DFT results

When an O atom (neighbours Ga at 1.84 Å (which has 4 O), Zn at 2.00 Å (5 O), Zn at 2.05 Å (4 O), Ga at 2.14 Å (5 O)) in In-Ga-Zn oxide (amorphous, 2:1:3 metal atomic ratio) (defect-free, quenched sample 7, 1 eV broadening, energy scale calibrated to ZnO's measured peak) is calculated with LAK with a full core hole on r2SCAN geometries (remark: not checked against measurements; a learned potential made the glass), the oxygen K-edge photoabsorption cross section at peak 1 of 2 is 0.73 Mb and the oxygen K-edge photoabsorption cross section at peak 2 of 2 is 1.01 Mb.
We ran r2SCAN on r2SCAN+rVV10 geometries on a surface Cu atom (bonded to 9 Cu, and to W of the adsorbate; 0.3 Å below the adsorbate-free surface's top heavy atom) beside the adsorbed product of the step WCl5 → WCl4* + Cl* on clean Cu(111) (coverage 1.14 per nm²) (remark: may be in another magnetic state; the product may have lower forms) and found that its ground-state QTAIM charge of Cu is -0.24 e and its Cu Bader charge (core-hole state, incl. hole charge) is 0.23 e.
We ran DFT (PBEsol) on Co substituting for Al at the coincidence interface of Al-terminated θ-CuAl2(001) with N-terminated WC-type TaN(0001) (one solute atom per 1.08 nm², matched at 3:15 surface cells, rotated by 15°, TaN strained by 0.1% and -3.7%) (remark: not checked against measurements; an idealized interface, with no sites tried inside the TaN) and found that its min E_seg vs. substitutional solute in bulk CuAl2 (E_seg < 0: segregation favored) is -1.27 eV.
When a C atom (bonded to 2 H, C and Ga, and to Zr of the surface) of intact adsorbed GaEt3 on clean m-ZrO2(-111) (coverage 0.75 per nm²) is calculated with r2SCAN on r2SCAN+rVV10 geometries, the ground-state QTAIM charge of C is -0.35 e, the C Bader charge (core-hole state, incl. hole charge) is -1.18 e and the number of electrons gained by the adsorbate on core-hole formation from Bader analysis, which overestimates the charge transfer is 0.16.
We ran LAK on r2SCAN geometries on an O atom (bonded to 2 In and 1 Zn; 3.18 Å from the defect) at interstitial H (charge +1; as a hydroxyl; nearest metals In at 2.6 Å, In at 2.6 Å, In at 2.6 Å, Ga at 2.7 Å and In at 2.8 Å) in In-Ga-Zn oxide (amorphous, 3:1:1 metal atomic ratio) (remark: such values missed their lab check; a learned potential made the glass; includes a lasting rearrangement of the glass) and found that its C_Q(¹⁷O) is 4.69 MHz.
When the dissociation of adsorbed HCOO into adsorbed CO2 and H on Ir(100) is calculated with r2SCAN+rVV10//rev-vdW-DF2 (remark: not checked against measurements), the ΔE_r (each adsorbed species calculated separately) is -0.09 eV.
We ran B3LYP-D4/C-PCM on the first TS of the aqueous Al(NH2)2(NH3)-NHAl(NH2)2(NH3) + HF reaction (Al-N bond breaking, cluster model of AlN) (3 further explicit waters, etchant at 1 mol/L, a path on which the metal first binds the new group; at this point: Al-F forms) and found that its Al-N bond distance (bond to the leaving group) is 1.975 angstrom, its magnitude of the imaginary wavenumber is 144 cm⁻¹, its incipient Al–F bond length is 2.583 angstrom and its angle of the bond being formed to the leaving-group bond is 90 deg.
When HfNBr* dissociation to HfBr* and N* on HfN(100) with mixed Hf/N termination is calculated with harmonic transition-state theory on RPBE//rev-vdW-DF2, the log10 of the forward rate coefficient in s⁻¹ at 200 °C is -23.0, the log10 of the forward rate coefficient in s⁻¹ at 300 °C is -16.8, the log10 of the forward rate coefficient in s⁻¹ at 400 °C is -12.4 and the log10 of the reverse rate constant in s⁻¹ at 300 °C, per site at unit coverages is 8.2.
When an argon interstitial defect in polar orthorhombic hafnium oxide in No. 29 is calculated with DFT (r2SCAN) (remark: this charge state isn't settled), the QTAIM charge of the Ar atom with the defect in the +4 charge state is -0.01 e.
We ran r2SCAN on r2SCAN+rVV10 geometries on a C atom (in a molecule with no bond to the surface; bonded to 3 H and N; one of 2 alike) of intact adsorbed Me2NNH2 on low-cristobalite SiO2 (101) facet terminated by single silanols at 4.9/nm² (coverage 0.61 per nm²) and found that its ground-state QTAIM charge of C is 0.31 e, its C Bader charge (core-hole state, incl. hole charge) is -0.76 e, its number of electrons gained by the adsorbate on core-hole formation from Bader analysis, which overestimates the charge transfer is 0.06 and its range of initial-state C 1s core-level shifts among like atoms (max − min) is 0.10 eV.
When an O atom (of a hydroxyl; neighbours Zn at 1.88 Å (which has 4 O), Zn at 1.97 Å (5 O); H at 0.972 Å; 0.97 Å from the defect) at interstitial H (charge +1; as a hydroxyl; nearest metals Zn at 2.3 Å, Zn at 2.5 Å, Zn at 2.8 Å, Ga at 3.1 Å and Zn at 3.1 Å) in In-Ga-Zn oxide (amorphous, 3:1:2 metal atomic ratio) (1 eV broadening, energy scale calibrated to ZnO's measured peak) is calculated with r2SCAN with a full core hole (remark: not checked against measurements; a learned potential made the glass), the oxygen K-edge photoabsorption cross section at peak 1 of 2 is 1.62 Mb and the oxygen K-edge photoabsorption cross section at peak 2 of 2 is 0.45 Mb.
We ran ωB97X-D3(BJ) on the first-order saddle point on the gas-phase protolysis pathway from Ta(CH3O)Cl4 + CH3OH to Ta(CH3O)2Cl3 + HCl (singlet path) and found that its d(Ta–Cl) of the breaking bond is 2.76 angstrom, its MBO of the breaking Ta–Cl bond is 0.40, its d(H–O) of the breaking bond is 1.49 angstrom, its MBO of the breaking H–O bond is 0.18, its d(Ta–O) of the forming bond is 1.98 angstrom and its Ta–O Mayer bond order (forming bond) is 0.85.